Calculated properties

## gas-phase reaction ZnF2 + NH3 → ZnF(NH2) + HF
transition-state theory on ωB97M-V//PBE0-D3(BJ) results
remark: not checked against measurements; the saddle lies below the separated products; the reactants first form a complex; the barrier from the reactants' complex may be much higher
lg(k′/s⁻¹) at 200 °C and 100 Pa coreactant partial pressure, pseudo-first-order: 3.4
lg(k′/s⁻¹) at 300 °C and 100 Pa coreactant partial pressure, pseudo-first-order: 4.1
lg(k′/s⁻¹) at 400 °C and 100 Pa coreactant partial pressure, pseudo-first-order: 4.1

## gas-phase reaction SiHCl3 + HF → SiHFCl2 + HCl
transition-state theory on r2SCAN-D4//PBE0-D3(BJ) results
remark: not checked against measurements; the barrier from the reactants' complex may be much higher
lg(k′/s⁻¹) at 200 °C and 100 Pa coreactant partial pressure, pseudo-first-order: -7.2
lg(k′/s⁻¹) at 300 °C and 100 Pa coreactant partial pressure, pseudo-first-order: -5.4
lg(k′/s⁻¹) at 400 °C and 100 Pa coreactant partial pressure, pseudo-first-order: -4.1

## gas-phase reaction SiMe2(OMe)2 + H2O → SiMe(OH)(OMe)2 + CH4
transition-state theory on CCSD(T)//PBE0-D3(BJ) results
remark: not checked against measurements; the barrier from the reactants' complex may be much higher
lg(k′/s⁻¹) at 200 °C and 100 Pa coreactant partial pressure, pseudo-first-order: -18.7
lg(k′/s⁻¹) at 300 °C and 100 Pa coreactant partial pressure, pseudo-first-order: -15.1
lg(k′/s⁻¹) at 400 °C and 100 Pa coreactant partial pressure, pseudo-first-order: -12.6

## the gas-phase reaction MoCl4 + SiH4 → MoHCl3 + SiH3Cl
transition-state theory on PBE0-D3(BJ) results
remark: not checked against measurements; oxidative addition wasn't searched
lg(k′/s⁻¹) at 200 °C and 100 Pa coreactant partial pressure, pseudo-first-order: -6.4
lg(k′/s⁻¹) at 300 °C and 100 Pa coreactant partial pressure, pseudo-first-order: -4.6
lg(k′/s⁻¹) at 400 °C and 100 Pa coreactant partial pressure, pseudo-first-order: -3.4

## gas-phase reaction Ir(C5Me5)(CO)2 + H2 → IrH(CO)2 + C5Me5H
transition-state theory on PBE0-D3(BJ) results
remark: not checked against measurements; the saddle lies below the separated products; oxidative addition wasn't searched
lg(k′/s⁻¹) at 200 °C and 100 Pa coreactant partial pressure, pseudo-first-order: -12.9
lg(k′/s⁻¹) at 300 °C and 100 Pa coreactant partial pressure, pseudo-first-order: -9.2
lg(k′/s⁻¹) at 400 °C and 100 Pa coreactant partial pressure, pseudo-first-order: -7.3

## the gas-phase reaction ZnF2 + H2O → ZnF(OH) + HF
transition-state theory on r2SCAN-D4//PBE0-D3(BJ) results
remark: not checked against measurements; the saddle lies below the separated products; the reactants first form a complex; the barrier from the reactants' complex may be much higher
lg(k′/s⁻¹) at 200 °C and 100 Pa coreactant partial pressure, pseudo-first-order: 4.8
lg(k′/s⁻¹) at 300 °C and 100 Pa coreactant partial pressure, pseudo-first-order: 5.2
lg(k′/s⁻¹) at 400 °C and 100 Pa coreactant partial pressure, pseudo-first-order: 5.4

## gas-phase reaction Ta(OMe)5 + H2O → Ta(OH)(OMe)4 + MeOH
transition-state theory on CCSD(T)//PBE0-D3(BJ) results
remark: not checked against measurements; the saddle lies below the separated products; the reactants first form a complex; the barrier from the reactants' complex may be much higher
lg(k′/s⁻¹) at 200 °C and 100 Pa coreactant partial pressure, pseudo-first-order: 3.5
lg(k′/s⁻¹) at 300 °C and 100 Pa coreactant partial pressure, pseudo-first-order: 3.2
lg(k′/s⁻¹) at 400 °C and 100 Pa coreactant partial pressure, pseudo-first-order: 3.0

## the gas-phase reaction Nb(OEt)5 + H2 → NbH(OEt)4 + EtOH
transition-state theory on ωB97M-V//PBE0-D3(BJ) results
remark: not checked against measurements; the saddle lies below the separated products
lg(k′/s⁻¹) at 200 °C and 100 Pa coreactant partial pressure, pseudo-first-order: -8.9
lg(k′/s⁻¹) at 300 °C and 100 Pa coreactant partial pressure, pseudo-first-order: -6.8
lg(k′/s⁻¹) at 400 °C and 100 Pa coreactant partial pressure, pseudo-first-order: -5.3

## gas-phase reaction MoOF3 + NH3 → MoOF2(NH2) + HF
transition-state theory on PBE0-D3(BJ) results
remark: not checked against measurements; the saddle lies below the separated products; the barrier from the reactants' complex may be much higher
lg(k′/s⁻¹) at 200 °C and 100 Pa coreactant partial pressure, pseudo-first-order: 1.0
lg(k′/s⁻¹) at 300 °C and 100 Pa coreactant partial pressure, pseudo-first-order: 1.2
lg(k′/s⁻¹) at 400 °C and 100 Pa coreactant partial pressure, pseudo-first-order: 1.5

## the gas-phase reaction Ru(EtCp)Me(CO)2 + H2 → RuHMe(CO)2 + EtCpH
transition-state theory on ωB97M-V//PBE0-D3(BJ) results
remark: not checked against measurements; oxidative addition wasn't searched
lg(k′/s⁻¹) at 200 °C and 100 Pa coreactant partial pressure, pseudo-first-order: -22.2
lg(k′/s⁻¹) at 300 °C and 100 Pa coreactant partial pressure, pseudo-first-order: -17.6
lg(k′/s⁻¹) at 400 °C and 100 Pa coreactant partial pressure, pseudo-first-order: -14.4

## the gas-phase reaction ZnEt2 + HF → ZnEtF + C2H6
transition-state theory on ωB97M-V//PBE0-D3(BJ) results
remark: not checked against measurements; the barrier from the reactants' complex may be much higher
lg(k′/s⁻¹) at 200 °C and 100 Pa coreactant partial pressure, pseudo-first-order: -0.6
lg(k′/s⁻¹) at 300 °C and 100 Pa coreactant partial pressure, pseudo-first-order: 0.1
lg(k′/s⁻¹) at 400 °C and 100 Pa coreactant partial pressure, pseudo-first-order: 0.5

## gas-phase reaction As(OMe)3 + NH3 → As(NH2)(OMe)2 + MeOH
transition-state theory on r2SCAN-D4//PBE0-D3(BJ) results
remark: not checked against measurements; the barrier from the reactants' complex may be much higher
lg(k′/s⁻¹) at 200 °C and 100 Pa coreactant partial pressure, pseudo-first-order: -10.7
lg(k′/s⁻¹) at 300 °C and 100 Pa coreactant partial pressure, pseudo-first-order: -8.5
lg(k′/s⁻¹) at 400 °C and 100 Pa coreactant partial pressure, pseudo-first-order: -6.9